Calculated properties

Crystal	Symmetry	Case	Method	Remark	Result
tetragonal TiPtNiZn	I-4m2, #119	-2.25% uniaxial strain along [100]	r2SCAN meta-GGA	doubtful: the average over energy may be far from the value at the Fermi level itself, and can even change the other way	density of electronic states g(E) within roughly 0.2 eV on either side of the Fermi level 0.458 states/eV per atom
monoclinic CsNa2SbSeS3	Cm, #8	-	DD-PBE0	-	theoretical bandgap 4.11 eV
HfZr3C2N2	Cmmm	-	GGA-PBEsol	-	theoretical bandgap 0.00 eV
monoclinic Ba2SrPbS4	P2/m, #10	-	r2SCAN meta-GGA	-	wavenumber of the lowest-lying optical phonon at the Brillouin zone centre (negative if imaginary) 29.23 cm-1; orientationally averaged electronic relative permittivity εr,∞ 5.427; zero-frequency electronic refractive index (directional average) 2.330
LaNb2Ru3	P4/mmm	+2.4% biaxial strain in the (100) plane	HSE06 hybrid DFT	-	theoretical bandgap 0.00 eV
Na2BrCl	P4/nmm	2 + 2 superlattice	GLLB-SC	-	theoretical bandgap 8.37 eV
orthorhombic Ta2WVS8	Pmm2, #25	-	r²SCAN+D3(BJ)	-	wavenumber of the lowest-lying optical phonon at the Brillouin zone centre (negative if imaginary) 24.08 cm-1
tetragonal Al5As4Sb	I-4m2, #119	+0.5% uniaxial strain along [001]	r2SCAN meta-GGA	-	a-axis lattice constant 4.082 angstrom; c-axis length 28.99 angstrom; density 3.825 g/cc; average nearest-neighbor distance 2.490 angstrom; shortest center-to-vertex distance in the Al coordination polyhedron 2.475 angstrom; maximum first-shell bond length around aluminum 2.619 angstrom
tetragonal SrIr2As2	I4/mmm, #139	-	DFT-LDA	-	density of electronic states g(E) within roughly 0.2 eV on either side of the Fermi level 0.432 states/eV per atom
Sr2ZnO2ClBr	I4mm	-	GGA-PBEsol	without LO-TO splitting	highest Γ-point phonon frequency 493 cm-1
monoclinic KTlPdCl3Br	Pm, #6	-	PET-OMat-S (machine-learned potential)	-	mean atomic volume 33.0 Å3/atom
Ba2CoAgC	P4/mmm	at 6 GPa	GGA-PBEsol	-	mean atomic volume 21.8 Å3/atom
α-NSe	-	at 2 GPa	rVV10	-	mean atomic volume 17.0 Å3/atom
monoclinic InAl3P2Sb2	Cm, #8	-	GGA-PBEsol	-	theoretical min. direct gap 1.008 eV
hexagonal HfTi2	P6/mmm, #191	-	HISS	-	mean atomic volume 18.9 Å3/atom
tetragonal GdSeF	P4/nmm, #129	-	SevenNet-l3i5+D3(BJ) (machine-learned potential)	-	second-order elastic constant C44 44.53 GPa; ν_VRH 0.305; speed of sound (longitudinal, polycrystalline) 4.542 km/s; S-wave velocity of the polycrystalline material 2.404 km/s; Debye temperature ΘD from the average sound velocity 304.7 K
tetragonal In4PAs2Sb	I-42m, #121	-	r²SCAN+SOC	-	enthalpy of formation -0.34 eV/atom
Au2HgSnTe4	I-42m	-	GGA-PBEsol	-	wavenumber of the lowest-lying optical phonon at the Brillouin zone centre (negative if imaginary) 20.04 cm-1
monoclinic ZrVO4	Pc, #7	-	GGA-PBEsol	-	density of electronic states g(E) within roughly 0.4 eV on either side of the Fermi level 0.345 states/eV per atom; spin polarisation in the vicinity of the Fermi level 93.80 %; largest atomic spin magnetic moment 0.812 μB
tetragonal Zr2AuGa	P4/mmm, #123	-	HSE06 hybrid DFT	-	density of electronic states g(E) within roughly 0.2 eV on either side of the Fermi level 0.648 states/eV per atom; Fermi velocity averaged over the Fermi surface 4.552 10⁵ m/s
tetragonal Pt2RhCu5	I4/mmm, #139	-	r²SCAN+SOC	-	enthalpy of formation -0.07 eV/atom
tetragonal Ti2PdAl8	P4/mmm, #123	-	GGA-PBEsol	-	enthalpy of formation -0.42 eV/atom
cubic Ta2WTi	Fm-3m, #225	-	vdW-DF-cx	-	density of electronic states g(E) within roughly 0.2 eV on either side of the Fermi level 1.444 states/eV per atom; Fermi velocity averaged over the Fermi surface 4.667 10⁵ m/s
orthorhombic SrCaO2	Pnma, #62	-	r²SCAN+D3(BJ)-ATM	-	theoretical min. direct gap 3.732 eV